Calculated properties

crystal, space group, theory, remark, "energy of mixing ΔE_mix (reference states: ZrGe and HfGe, both in space group Cmcm) [meV per atom]"
ordered Hf₀.₇₅Zr₀.₂₅Ge, Cm, rev-vdW-DF2, doubtful: it includes the strain energy of another functional's geometry, 0.146